Calculated properties

NbTe3Br (C2/c), temperature: 300 | r²SCAN+rVV10 | lattice thermal conductivity along c at 300 K by the Boltzmann equation in r2SCAN: 5.19 W/(m K)
AgZnGaS3 (Cm) | r²SCAN | lattice thermal conductivity along c at 300 K by the Boltzmann equation in r2SCAN: 2.77 W/(m K)
BiRhSe (Pbca), (001) surface | r²SCAN+rVV10 | surface energy: 0.86 J/m2
In3BO3 (P63/m) | r²SCAN+rVV10 | density: 6.13 g/cm³ | energy above competing phases: 156 meV/atom | cohesive energy: 4.77 eV/atom | states at Fermi level: 0.17 per eV per atom